Simulation summary

We ran r²SCAN on monoclinic intermetallic Hf4ZrMo (space group No. 12) and found that its abs. cross section per particle volume (small sphere in water, 400–700 nm) is 14 μm²/μm³ and its abs. cross section per particle volume (small sphere in water, 700–1350 nm) is 5.9 μm²/μm³.
We ran r²SCAN on monoclinic intermetallic Ca3Ag2In4 (space group No. 12) and found that its abs. cross section per particle volume (small sphere in water, 400–700 nm) is 22 μm²/μm³ and its abs. cross section per particle volume (small sphere in water, 700–1350 nm) is 4.7 μm²/μm³.